DFT results

HSE06 predicts that rhombohedral CoPt₂Al₄ (R3̄m, #166) has a lowest optical-branch frequency at the BZ center (negative for an imaginary mode) of 89.05 cm^-1. LDA gives 3R graphite (carbon) (under uniaxial strain of +2% in the [112̄0] direction) a lowest optical-branch frequency at the BZ center (negative for an imaginary mode) of 882.0 cm^-1. PBEsol predicts that tetragonal Ba₂AuAlO₄ (P4/mmm, #123) has a lowest optical-branch frequency at the BZ center (negative for an imaginary mode) of 89.51 cm^-1, a strong optical absorption onset E_onset at 10 μm⁻¹ of 2.885 eV, a reflectance at 589 nm of 20.42 %, a n(589 nm) of 2.648, an imaginary refractive index (589 nm) of 0.028 and a n(193 nm) of 2.333. PET-MAD-S 1.6 (machine-learned potential) predicts that orthorhombic Nb₆MoW₃ (Amm2, #38) has a lowest optical-branch frequency at the BZ center (negative for an imaginary mode) of 80.86 cm^-1. r2SCAN+D4 gives orthorhombic K₃AgCl₄ (Cmmm, #65) a lowest optical-branch frequency at the BZ center (negative for an imaginary mode) of 35.67 cm^-1, a mean electronic dielectric constant ε_∞ of 2.634 and a mean long-wavelength refractive index of 1.623. r²SCAN predicts that cubic ReMn₂Ga (Fm3̄m, #225) (remark: doubtful: the cells may be in different spin or electronic states, so their differences needn't come from the stated change) has a lowest optical-branch frequency at the BZ center (negative for an imaginary mode) of 122.1 cm^-1. MACE-MPA-0 (machine-learned potential) gives rhombohedral Hf₂PdAl₃ (R3̄m, #166) a lowest optical-branch frequency at the BZ center (negative for an imaginary mode) of 94.34 cm^-1. WC predicts that CaF2-type chromium(IV) oxide has a lowest optical-branch frequency at the BZ center (negative for an imaginary mode) of 385.4 cm^-1. HSE06 predicts that trigonal HfV₂SiC₄ (P3m1, #156) (in the HfCr₂SiC₄ lattice) has a lowest optical-branch frequency at the BZ center (negative for an imaginary mode) of 89.33 cm^-1. HSE06 gives tetragonal HfIr (P4/mmm, #123) a lowest optical-branch frequency at the BZ center (negative for an imaginary mode) of 125.0 cm^-1. r²SCAN predicts that orthorhombic Ir₆Zn₃ZrAl₂ (Immm, #71) (+0.75% (100) biaxial strain) has a lowest optical-branch frequency at the BZ center (negative for an imaginary mode) of 87.85 cm^-1. HSE06 gives BaAl5 (P6/mmm) a lowest optical-branch frequency at the BZ center (negative for an imaginary mode) of 64.97 cm^-1. SevenNet-l3i5 (machine-learned potential) gives trigonal Sc₆O (P3̄1m, #162) a lowest optical-branch frequency at the BZ center (negative for an imaginary mode) of 123.0 cm^-1. PET-OMAD-S+D3(BJ) (machine-learned potential) gives tetragonal AgHg₂GaTe₄ (I4̄2m, #121) (+1.2% (001) biaxial strain) a lowest optical-branch frequency at the BZ center (negative for an imaginary mode) of 14.49 cm^-1. PET-OMAD-S+D3(BJ) (machine-learned potential) predicts that monoclinic In₃GaP₃As (Pm, #6) (-2.25% (001) biaxial strain) has a lowest optical-branch frequency at the BZ center (negative for an imaginary mode) of 47.18 cm^-1. r²SCAN predicts that orthorhombic Al₃PSb₂ (Imm2, #44) (+3% (001) biaxial strain) has a lowest optical-branch frequency at the BZ center (negative for an imaginary mode) of 75.84 cm^-1, a mean phonon thermal conductivity κ_ph at a temperature of 300 K of 32.40 W/m·K and an orientation-averaged phonon thermal conductivity at 300 K for isotopically pure material of 33.14 W/m·K.